Simulation summary

Crystal, Symmetry, Case, Theory, Remark, Result
alpha-quartz silica, P3₂21, "N_O, charge +1, spin 1, about C1 symmetry, nucleus: Si with 3 O at 1.58 to 1.59 Å and 1 N at 1.80 Å, 1.8 Å from the atom with the most spin", DFT-HSE06, "HSE06, which gave the structure, may spread the hole too far; the isotropic part lacks core polarization", eigenvalue of A(²⁹Si) closest to zero 21.3 MHz; intermediate-magnitude principal value of the ²⁹Si hyperfine tensor 23.4 MHz; ²⁹Si principal hyperfine coupling constant of largest magnitude 23.4 MHz
unsupported (100) nanosheet comprising 8 cationic layers of t-HfO₂ (P42/nmc), -, "indexed with a = 3.6 Å, b = 3.6 Å, c = 5.2 Å, O adatoms in a peroxo configuration, 3 per 37 Å² cell on each face", r2SCAN+rVV10, not checked against measurements; it may have no barrier to the lower form; only metastable, "surface stress fxx (x along the 5.16 Å cell edge, tensile > 0) 1.11 N/m; tension-positive surface stress at right angles to the cell's 5.16 Å side 0.99 N/m; absolute off-diagonal component of the surface stress tensor, with one axis along the 5.16 Å cell edge 0.34 N/m"
reaction CH₂FCH₂(g) + e⁻ → CH₂F⁻(g) + CH₂(g), -, parent molecule: 2-fluoroethyl radical, ωB97M-V//ωB97X-D3(BJ), not checked against measurements, thermodynamic threshold energy at 0 K 4.09 eV
a-InGaZnO (In:Ga:Zn = 1:3:2), -, "O atom (bonded to 1 Ga and 3 Zn at 1.87 to 2.43 Å), sample 7, generated by quenching, no defect introduced", DFT-r2SCAN, such values missed their lab check; a learned potential made the glass, nuclear quadrupole coupling constant C_Q of ¹⁷O 2.93 MHz; asymmetry parameter of the nuclear quadrupole interaction 0.12
O-enriched TiN(001)/monoclinic ZrO₂(010)/TiN(001) heterostructure (O excess of 5.5 nm⁻²), -, "interstitial N (0.7 Å outside the electrode's outer plane; nearest its centre are N at 0.0 Å, N at 1.4 Å and Ti at 2.0 Å) in a stack", PBEsol on r2SCAN geometries, atoms' shifts narrowly missed their lab check; one small model of the interface; includes a wider rearrangement of the stack, "defect-induced N 1s core-level binding energy shift (initial-state approximation, single atom at 3.2 Å from the defect centre, higher-valued of 2 groups there) -0.07 eV; defect-induced O 1s BE shift in the initial-state approximation (one atom, 3.2 Å from the defect center) 0.04 eV; defect-induced N 1s BE shift in the initial-state approximation (one atom, 3.3 Å from the defect center) 0.08 eV"
Ca3Pd2, R-3, r2SCAN structure, r2SCAN with spin–orbit coupling, -, "product of bulk resistivity and electron mean free path for current along a, with constant mean free path 35.1 ×10⁻¹⁶ Ω m²; ρ₀λ product along c (constant mean free path approximation) 26.1 ×10⁻¹⁶ Ω m²; resistivity × mean free path (constant MFP, based on direction-averaged conductivity) 31.5 ×10⁻¹⁶ Ω m²"
a-InGaZnO₄ (cooling rate 3 K/ps), -, "Zn atom (bonded to 4 O; 2.19 Å from the defect) at interstitial H (charge -1; as a hydroxyl; nearest metals Zn at 2.2 Å, In at 2.6 Å, Ga at 2.6 Å, In at 2.7 Å and In at 2.8 Å)", DFT-r2SCAN, "such values missed their lab check; a learned potential made the glass; metals trap two of the electrons, and in HSE06 such forms are almost never as stable as charge +1; includes a lasting rearrangement of the glass", ⁶⁷Zn NQCC (C_Q) 19.8 MHz; asymmetry parameter of the nuclear quadrupole interaction 0.33
clean p(2×2)-reconstructed Si(100) surface with buckled dimers, -, "etch step CH3Cl(g) → CH3 (on 1 Si) + Cl (on 1 Si) (CH3Cl breaking its C-Cl bond), in-plane supercell area: 1.18 nm2", transition-state theory on RPBE//r2SCAN+rVV10, not checked against measurements, "common logarithm of the reaction frequency per free site in s⁻¹ at 600 °C, gas supplied at 1 Torr 0.8"
post-reaction complex for the gas-phase ligand metathesis IrF₆ + AlH(CH₃)₂ → IrHF₅ + Al(CH₃)₂F, -, quartet state, r2SCAN-D4//ωB97X-D3(BJ), not checked against measurements; strong spin-orbit coupling is left out, 298 K enthalpy referenced to the isolated reactants -452.4 kJ/mol
dissociation of adsorbed AlCl₂I into adsorbed AlClI and Cl on the Al/Ni-terminated NiAl(110) surface, -, -, harmonic transition-state theory on rev-vdW-DF2, this method missed its lab check on barriers, "log10 of the reverse rate constant in s⁻¹ at 300 °C, per site at unit coverages 10.7; log10 of the reaction probability per incident gas molecule at 300 °C 0.0"
bare TiN(100) surface, -, "surface Ti atom (bonded to 5 N, and to Co of the adsorbate; 0.1 Å below the adsorbate-free surface's top heavy atom) beside intact adsorbed CoCp(CO)2, surface coverage 0.86 nm⁻²", PBEsol ΔSCF on r2SCAN+rVV10 geometries, "its lab check passed, but had no case like this; partly dissociated, with a bond stretched by over 18%; its calibration, in a metal, may not carry over", "Ti 2p3/2 binding energy (referenced to the Fermi level, calibrated to one measured line) 454.89 eV"
bare Ru(0001), -, "reaction [C2H5O]* + Hf(OtBu)4 → OtBu* + [C2H5O]Hf(OtBu)3 (Hf(OtBu)4 = tetrakis(tert-butoxo)hafnium) at a full inhibitor layer of ethanol (bound by EtOH → C2H5O* + ½ H2; 5.7 per nm²), less one molecule per cell,, 1.57 nm² cell", r2SCAN+rVV10, not checked against measurements; the separated products may be too high, "reaction energy including product desorption, relative to the separated reactants 0.58 eV"
CH₃NCH₂ adspecies on the Si termination of Mo₃Si(110), -, -, detailed balance with unit sticking on r2SCAN+rVV10//rev-vdW-DF2, the same calculation in rev-vdW-DF2 missed its lab check on binding energies, log₁₀ of the desorption rate coefficient in s⁻¹ at 200 °C 0.4; log₁₀ of the desorption rate coefficient in s⁻¹ at 300 °C 3.5; log₁₀ of the desorption rate coefficient in s⁻¹ at 400 °C 5.6
the reaction HBr* → Br* + H* on Si-terminated C54-TiSi2(111), -, -, rev-vdW-DF2, this method missed its lab check; the saddle is mainly another motion than the bond's breaking, "ETS − EIS, with the adsorbed reactant as initial state 0.00 eV; energy of the activated complex relative to the reactant in the gas phase -0.26 eV"
a-Si₃N₄ slab terminated by NH₂ (4.3 nm⁻²) and NH (4.3 nm⁻²), -, "HfCl4 adsorbed on a full inhibitor layer of butylamine (bound by BuNH2 → C4H11N*; 1.7 per nm²), less one molecule per cell,, 1.16 nm² periodic slab model", transition-state theory on r2SCAN+rVV10, not checked against measurements; one patch of a glass that a learned potential made; the slab has a lower form; with estimated vibrations, activation energy of non-dissociative desorption at 250 °C (Arrhenius) 2.71 eV; log10 of the attempt frequency for molecular desorption in s⁻¹ at 250 °C 18.8; base-10 logarithm of the rate constant for desorption of the intact molecule in s⁻¹ at 150 °C -13.5; base-10 logarithm of the rate constant for desorption of the intact molecule in s⁻¹ at 250 °C -7.3; base-10 logarithm of the rate constant for desorption of the intact molecule in s⁻¹ at 350 °C -3.1
"detachment of the CCHCHCHCH ring from Mo(cyclo[CCHCHCHCH])(CO)₂(NO)* on Mo(321), with the ring and Mo(CO)₂(NO) both remaining adsorbed", -, -, rev-vdW-DF2, this method puts whole depositions too far uphill, reaction energy for separately adsorbed reactants and products -0.48 eV